ZnInGaO4 (R3m, #160), substitutional As impurity at the In site
functional: DD-RSH-CAM
remark: this charge state isn't settled
distance from the As atom to its nearest neighbour, O (charge +2): 1.86 Å
displacement of the As atom from the lattice site (charge +2): 0.01 Å
distance from the As atom to its nearest neighbour, O (charge 0): 2.11 Å
displacement of the As atom from the lattice site (charge 0): 0.03 Å

amorphous SiO2 with 4.1 OH per nm², band of the Hf-N stretch of N bonded to two C and Hf (mixed with the skeletal bend at N bonded to two C and Hf; one mode per cell) at the reacting site after the step O-H* + O-Hf(C5H5)(NMe2)2* → (O)2Hf(C5H5)(NMe2)* + HNMe2 (earlier: HfCp(NMe2)3 binds at O-H and loses NMe2 as HNMe2), 1.5 nm² cell
functional: r2SCAN+rVV10
remark: such values missed their lab check in r2SCAN+rVV10; one small patch, and a learned potential made the glass; the product may have lower forms; less sure, as it couples to atoms that were held
harmonic wavenumber: 522 cm-1
harmonic wavenumber with D in place of H: 471 cm-1

cleavage of bromine from surface-bound SiH3Br, with SiH3 and Br both staying adsorbed, on tetragonal WSi2(112) terminated by silicon
functional: rev-vdW-DF2
remark: not checked against measurements
reaction energy (each species adsorbed separately): -1.30 eV

RhAl (Pm-3m, #221), bound C–vacancy pair, with the vacancy on the Al site,, C coordinated by 1 Al and 4 Rh
functional: DFT-r2SCAN
remark: rough, from a coarse k-mesh
relaxation volume: 0.8 Å³

In-Ga-Zn oxide (amorphous, 2:1:3 metal atomic ratio), In atom (bonded to 6 O; to 5 O without the defect; 3.23 Å from the defect) at interstitial H (charge +1; as a hydroxyl; nearest metals Zn at 2.4 Å, Zn at 2.4 Å, In at 2.7 Å, In at 2.8 Å and In at 2.8 Å)
functional: LAK on r2SCAN geometries
remark: such values missed their lab check, which had only other elements; a learned potential made the glass
quadrupole coupling C_Q of ¹¹⁵In: 250 MHz

second transition state in the aqueous cleavage of the Si-N bond of Si(NHSiH3)(OSiH3)(OH)-NHSiH3 (a cluster model of silicon oxynitride) by water, 3 further explicit waters, in pure water, associative path; at this point: H transfer
functional: ωB97M-V/SMD//B3LYP-D4
Si-N Wiberg bond order (bond to the leaving group): 0.61
intrinsic atomic orbital charge on the central Si: 1.78 e
intrinsic atomic orbital charge on the leaving N: -1.10 e

gas-phase dissociative electron attachment e⁻ + SnMe(OH) → SnMe⁻ + OH
functional: ωB97M-V//ωB97X-D3(BJ)
remark: not checked against measurements
thermochemical threshold energy at 0 K: 3.09 eV

adsorbate-free Co(0001), C atom (in C2H5; bonded to 2 H and C, and to 3 Co of the surface) of reacted AlEt3 (split into C4H10Al (on Co) and C2H5 (on Co)), adsorbed at a surface density of 1.19 × 10¹⁴ per cm²
functional: r2SCAN on r2SCAN+rVV10 geometries
remark: other products may be lower
Bader charge of C (ground state): -0.39 e
Bader charge of C (with the core hole, counting its charge): -1.18 e
adsorbate's gain of Bader electrons with the core hole (which overstates the charge transfer): 0.69